DFT results

tetragonal CaCu8Zn4 (space group I4/mmm, #139) by r²SCAN => per-atom electron population of the occupied Cu(3d) states 9.8, DOS-weighted average of E − EF over occupied Cu 3d states -3.08 eV, per-atom electron population of the occupied Zn(3d) states 10, DOS-weighted average of E − EF over occupied Zn 3d states -7.72 eV
La6YIn2 (space group C2/m) by r²SCAN => per-atom electron population of the occupied La(5d) states 2.3, DOS-weighted average of E − EF over occupied La 5d states -1.01 eV, per-atom electron population of the occupied La(4f) states 0.1, DOS-weighted average of E − EF over occupied La 4f states -0.67 eV, per-atom electron population of the occupied Y(4d) states 1.8, DOS-weighted average of E − EF over occupied Y 4d states -1.09 eV
rhombohedral AgInS2 (space group R-3m, #166) by r²SCAN => per-atom electron population of the occupied Ag(4d) states 9.9, band center ε_4d − E_VBM of occupied Ag states -3.11 eV, per-atom electron population of the occupied In(5s) states 0.9, band center ε_5s − E_VBM of occupied In states -6.10 eV, per-atom electron population of the occupied In(5p) states 1.5, per-atom electron population of the occupied S(3p) states 4.8
rhombohedral Ba8Pt3Cu (space group R-3m, #166) by r²SCAN+rVV10 => per-atom electron population of the occupied Ba(5p) states 6.0, DOS-weighted average of E − EF over occupied Ba 5p states -14.26 eV, per-atom electron population of the occupied Pt(5d) states 9.5, DOS-weighted average of E − EF over occupied Pt 5d states -3.07 eV, per-atom electron population of the occupied Cu(3d) states 9.9, DOS-weighted average of E − EF over occupied Cu 3d states -3.07 eV
hexagonal YHfCu2Ga2 (space group P-6m2, #187) by r²SCAN => per-atom electron population of the occupied Y(4d) states 2.0, DOS-weighted average of E − EF over occupied Y 4d states -2.09 eV, per-atom electron population of the occupied Hf(5d) states 3.2, DOS-weighted average of E − EF over occupied Hf 5d states -2.44 eV, per-atom electron population of the occupied Cu(3d) states 9.6, DOS-weighted average of E − EF over occupied Cu 3d states -3.47 eV
hexagonal LuInO3 (space group P63cm, #185) by r²SCAN => per-atom electron population of the occupied Lu(5d) states 1.1, band center ε_5d − E_VBM of occupied Lu states -2.39 eV, per-atom electron population of the occupied Lu(4f) states 14, band center ε_4f − E_VBM of occupied Lu states -1.65 eV, per-atom electron population of the occupied In(5s) states 0.5, band center ε_5s − E_VBM of occupied In states -4.95 eV
Sc2IrAgC (space group P4/mmm) by r²SCAN => per-atom electron population of the occupied C(2p) states 3.4, DOS-weighted average of E − EF over occupied C 2p states -4.63 eV
α-AgVO3 (space group C2/c) by r²SCAN => per-atom electron population of the occupied Ag(4d) states 9.8, band center ε_4d − E_VBM of occupied Ag states -1.66 eV, per-atom electron population of the occupied V(3d) states 3.0, band center ε_3d − E_VBM of occupied V states -4.28 eV, per-atom electron population of the occupied O(2p) states 4.8, band center ε_2p − E_VBM of occupied O states -3.60 eV
tetragonal Y2TiNbSi2 (space group P-4m2, #115) by r²SCAN => per-atom electron population of the occupied Y(4d) states 2.1, DOS-weighted average of E − EF over occupied Y 4d states -1.75 eV, per-atom electron population of the occupied Ti(3d) states 2.8, DOS-weighted average of E − EF over occupied Ti 3d states -1.25 eV, per-atom electron population of the occupied Nb(4d) states 4.4, DOS-weighted average of E − EF over occupied Nb 4d states -1.63 eV
Ba3MnFe2O8 (space group P-3m1) by r²SCAN+U => per-atom electron population of the occupied O(2p) states 5.2, band center ε_2p − E_VBM of occupied O states -2.29 eV
monoclinic ordered W0.5Mo0.5 (space group C2/m, #12) by r²SCAN => per-atom electron population of the occupied W(5d) states 4.9, DOS-weighted average of E − EF over occupied W 5d states -3.17 eV, per-atom electron population of the occupied Mo(4d) states 5.2, DOS-weighted average of E − EF over occupied Mo 4d states -3.06 eV
tetragonal Na4IrO4 (space group I4/m, #87) by r²SCAN => per-atom electron population of the occupied Ir(5d) states 6.7, band center ε_5d − E_VBM of occupied Ir states -3.90 eV, per-atom electron population of the occupied O(2p) states 5.1, band center ε_2p − E_VBM of occupied O states -3.03 eV
monoclinic ordered Y3SiTe0.5S1.5 (space group C2/m, #12) by r²SCAN => per-atom electron population of the occupied Y(4d) states 2.0, per-atom electron population of the occupied Si(3p) states 3.2, DOS-weighted average of E − EF over occupied Si 3p states -1.81 eV, per-atom electron population of the occupied Te(5s) states 1.6, DOS-weighted average of E − EF over occupied Te 5s states -12.59 eV, per-atom electron population of the occupied Te(5p) states 4.5
trigonal RbKNpBr6 (space group P-31c, #163) by r²SCAN+U => per-atom electron population of the occupied Rb(4p) states 6.0, band center ε_4p − E_VBM of occupied Rb states -9.23 eV, per-atom electron population of the occupied K(3p) states 6.0, band center ε_3p − E_VBM of occupied K states -11.86 eV, per-atom electron population of the occupied Np(6d) states 2.2, per-atom electron population of the occupied Np(5f) states 3.8
orthorhombic Mg2Pd3Hg (space group Cmmm, #65) by r²SCAN => per-atom electron population of the occupied Pd(4d) states 9.6, DOS-weighted average of E − EF over occupied Pd 4d states -3.03 eV, per-atom electron population of the occupied Hg(5d) states 9.9, DOS-weighted average of E − EF over occupied Hg 5d states -7.97 eV
hexagonal LaFeNi4 (space group P-6m2, #187) by r²SCAN => per-atom electron population of the occupied La(5d) states 2.6, DOS-weighted average of E − EF over occupied La 5d states -2.97 eV, per-atom electron population of the occupied La(4f) states 0.3, DOS-weighted average of E − EF over occupied La 4f states -1.95 eV, per-atom electron population of the occupied Fe(3d) states 6.6, DOS-weighted average of E − EF over occupied Fe 3d states -3.36 eV